Computed values

* (010)-oriented InTi$_{4}$ surface in Immm, slab thickness = 7.8 Å: HSE06 (remark: doubtful: it includes the strain energy of another functional's geometry) surface energy σ 1.98 J/m²
* Zr$_{3}$SiN in Cmcm: r2SCAN+SOC mean atomic volume 16.6 Å3/atom